Task: estimate the rev-vdW-DF2 result for NH2NH adsorbed on Rh(211) precovered with 1.7 acac per nm² (1.78 nm² cell, acac: acetylacetonate) (remark: this method missed its lab check on clean surfaces).
Answer: formation energy relative to NH$_{3}$(g) and H$_{2}$(g) 0.47 eV

Q: What does rev-vdW-DF2 give for atomic O adsorbed on Mo(110) precovered with 1.1 PhMe per nm² (1.75 nm² cell) (remark: this method missed its lab check on clean surfaces)?
A: The formation energy relative to H$_{2}$O(g) and H$_{2}$(g) is -1.83 eV.

Q: What does HSE give for an interstitial H atom close to the interface between SiO$_{2}$ and 4H-SiC(1$\bar{1}$00) (5.6 Å into the amorphous SiO2 from interface 2, bonded to 1 O at charge +1, bonded to 1 O at charge -1, Fermi level at the VBM of 4H-SiC, against H2 molecules) (remark: one site in one model; the H stays a proton, with its electrons on the stack's own atoms; not checked against measurements)?
A: The defect formation energy in charge state 0 is 2.14 eV.